{"compound": "α-cristobalite SiO2(101) with 4.9 Q³ silanols/nm²", "system": "N atom (in C6H20N4Ta; bonded to 2 H and Ta; accepting an H bond from O) of the adsorbed product of the step O-Ta(NMe2)4* + NH3 → O-Ta(NH2)(NMe2)3* + HNMe2 (earlier: Ta(NMe2)5 binds at O-H and loses NMe2 as HNMe2), at a coverage of 0.61/nm²", "method": "r2SCAN on r2SCAN+rVV10 geometries", "remark": "the product may have lower forms", "Bader charge of N (ground state) [e]": -1.33, "Bader charge of N (with the core hole, counting its charge) [e]": -1.30, "adsorbate's gain of Bader electrons with the core hole (which overstates the charge transfer)": 0.13}
{"compound": "w-AlN", "system": "Zr_{Al}-Be_{Al} associate, in the q = 0 charge state", "method": "r2SCAN", "Bader charge of N (one atom 1.2 Å from the defect's centre) [e]": -2.15, "Bader charge of N (one atom 1.9 Å from the defect's centre) [e]": -2.37, "Bader charge of N (mean over 2 atoms 2.7 Å from the defect's centre) [e]": -2.20, "Bader charge of Al (mean over 2 atoms 2.7 Å from the defect's centre) [e]": 2.40, "Bader charge of N (mean over 2 atoms 2.8 Å from the defect's centre) [e]": -2.40, "Bader charge of N (one atom 3.4 Å from the defect's centre) [e]": -2.23}